At the MS0 level, phosphorus on the arsenic site (P_As) (next to 4 Y and 2 Zr) in orthorhombic Y3ZrAs4 (Cmmm) (1/16 substitution) (remark: doubtful: it includes the strain energy of another functional's geometry) shows a substitution energy of -0.2 eV.

At the PBEsol level, the (10-10) surface of hexagonal MgScCu2 (P6_3/mmc) (slab thickness = 11.4 Å) shows a calculated band gap of 0.0 eV.